{"compound": "Ge3Si7", "space_group": "I-4m2", "system": "neutral Si monovacancy (V_Si) (site 1 of 4), 50 atoms per supercell", "method": "GGA-PBEsol", "calculated E_LUMO − E_HOMO [eV]": 0.000}
{"compound": "Al3MoW2N6", "space_group": "P3m1", "method": "r²SCAN+rVV10", "remark": "doubtful: the cell's symmetry or starting geometry may have kept it from a lower structure", "average DOS within approximately ±0.4 eV of the Fermi level [states/eV per atom]": 0.279, "electron spin polarization in an energy window around EF [%]": -26.61, "largest local spin magnetic moment μ_spin [μ_B]": 0.325}